DFT results

Compound  Space group  Method  Result
Bi₂LaO₄I  P4/mmm, #123  r²SCAN+rVV10  bulk modulus B0 71 GPa
Hf₃NaN₄(0001) surface  P6₃/mmc, #194  PBEsol  E_vac − EF 2.34 eV
Ni6GeSb  P-6m2  r2SCAN  rms group velocity of electrons at the Fermi energy 4.35 10⁵ m/s; a-axis plasma energy ħω_p 3.44 eV; plasma frequency along the b axis 3.44 eV; intraband plasma frequency for c-axis polarisation 6.15 eV
MgCdZn2Se4  I-4  HSE06  calculated VBM–CBM gap 2.47 eV